Computed values

PBEsol predicts that Co5Cu2Al7 (P4/mmm) has an elastic constant C33 of 234.5 GPa, an elastic constant C44 of 135.7 GPa and a Poisson's ratio (Voigt–Reuss–Hill average) of 0.251.
PBEsol predicts that FrK2Au3Bi2 (No. 166) has an elastic constant C33 of 33.55 GPa, an elastic constant C44 of 15.02 GPa, a Poisson's ratio (Voigt–Reuss–Hill average) of 0.277, a longitudinal sound velocity vl (polycrystalline) of 2.033 km s⁻¹, an aggregate shear-wave velocity VS of 1.129 km s⁻¹ and a Debye temperature from elastic constants of 117.8 K.
PBEsol gives NiAlNO (No. 129) an elastic constant C33 of 210.3 GPa, an elastic constant C44 of 27.04 GPa, a Poisson's ratio (Voigt–Reuss–Hill average) of 0.365, a longitudinal sound velocity vl (polycrystalline) of 7.662 km s⁻¹, an aggregate shear-wave velocity VS of 3.529 km s⁻¹ and a Debye temperature from elastic constants of 542.0 K.
PBEsol gives Ti5Pd (No. 123) an elastic constant C33 of 157.4 GPa, an elastic constant C44 of 72.35 GPa, a Poisson's ratio (Voigt–Reuss–Hill average) of 0.341, a longitudinal sound velocity vl (polycrystalline) of 5.703 km s⁻¹, an aggregate shear-wave velocity VS of 2.803 km s⁻¹ and a Debye temperature from elastic constants of 370.7 K.
r2SCAN predicts that Hg2GeSiP4 (No. 82) has an elastic constant C33 of 113.0 GPa, an elastic constant C44 of 57.68 GPa, a Poisson's ratio (Voigt–Reuss–Hill average) of 0.270, a longitudinal sound velocity vl (polycrystalline) of 4.808 km s⁻¹, an aggregate shear-wave velocity VS of 2.697 km s⁻¹ and a Debye temperature from elastic constants of 320.2 K.
r2SCAN predicts that K5AuO2Te (No. 123) has an elastic constant C33 of 60.22 GPa, an elastic constant C44 of 8.27 GPa, a Poisson's ratio (Voigt–Reuss–Hill average) of 0.292, a longitudinal sound velocity vl (polycrystalline) of 3.474 km s⁻¹, an aggregate shear-wave velocity VS of 1.883 km s⁻¹ and a Debye temperature from elastic constants of 202.0 K.
PBEsol gives YLuN2 (No. 164) an elastic constant C33 of 358.8 GPa, an elastic constant C44 of 141.6 GPa and a Poisson's ratio (Voigt–Reuss–Hill average) of 0.189.
r2SCAN gives Co3Ga2Al2 (R-3m) an elastic constant C33 of 311.6 GPa, an elastic constant C44 of 49.07 GPa, a Poisson's ratio (Voigt–Reuss–Hill average) of 0.298, a longitudinal sound velocity vl (polycrystalline) of 6.170 km s⁻¹, an aggregate shear-wave velocity VS of 3.312 km s⁻¹ and a Debye temperature from elastic constants of 472.2 K.
PBEsol predicts that Rh8Pt (No. 139) has an elastic constant C33 of 463.8 GPa, an elastic constant C44 of 201.6 GPa, a Poisson's ratio (Voigt–Reuss–Hill average) of 0.262, a longitudinal sound velocity vl (polycrystalline) of 6.144 km s⁻¹, an aggregate shear-wave velocity VS of 3.488 km s⁻¹ and a Debye temperature from elastic constants of 482.9 K.
PBEsol gives Mo3Ru2Ni (No. 187) an elastic constant C33 of 498.1 GPa, an elastic constant C44 of 114.0 GPa, a Poisson's ratio (Voigt–Reuss–Hill average) of 0.327, a longitudinal sound velocity vl (polycrystalline) of 6.269 km s⁻¹, an aggregate shear-wave velocity VS of 3.179 km s⁻¹ and a Debye temperature from elastic constants of 441.4 K.
HSE06 predicts that La2CuZn4Al3 (No. 115) has an elastic constant C33 of 109.2 GPa, an elastic constant C44 of 50.69 GPa and a Poisson's ratio (Voigt–Reuss–Hill average) of 0.255.
HSE06 gives Ti2NbRu3 (No. 123) an elastic constant C33 of 406.0 GPa, an elastic constant C44 of 95.85 GPa and a Poisson's ratio (Voigt–Reuss–Hill average) of 0.314.
PBEsol gives Ni3Cu2Al (P-3m1) an elastic constant C33 of 352.9 GPa, an elastic constant C44 of 68.53 GPa, a Poisson's ratio (Voigt–Reuss–Hill average) of 0.314, a longitudinal sound velocity vl (polycrystalline) of 6.017 km s⁻¹, an aggregate shear-wave velocity VS of 3.132 km s⁻¹ and a Debye temperature from elastic constants of 468.4 K.
PBEsol gives Pt2PdTe6 (No. 162) an elastic constant C33 of 68.09 GPa, an elastic constant C44 of 35.67 GPa, a Poisson's ratio (Voigt–Reuss–Hill average) of 0.266, a longitudinal sound velocity vl (polycrystalline) of 3.398 km s⁻¹, an aggregate shear-wave velocity VS of 1.919 km s⁻¹ and a Debye temperature from elastic constants of 219.7 K.
PBEsol gives BaCa4Zn (No. 123) an elastic constant C33 of 26.53 GPa, an elastic constant C44 of 13.34 GPa, a Poisson's ratio (Voigt–Reuss–Hill average) of 0.257, a longitudinal sound velocity vl (polycrystalline) of 3.486 km s⁻¹, an aggregate shear-wave velocity VS of 1.992 km s⁻¹ and a Debye temperature from elastic constants of 197.8 K.
PBEsol predicts that TiW4 (No. 87) has an elastic constant C33 of 467.3 GPa, an elastic constant C44 of 105.2 GPa, a Poisson's ratio (Voigt–Reuss–Hill average) of 0.314, a longitudinal sound velocity vl (polycrystalline) of 5.050 km s⁻¹, an aggregate shear-wave velocity VS of 2.629 km s⁻¹ and a Debye temperature from elastic constants of 350.8 K.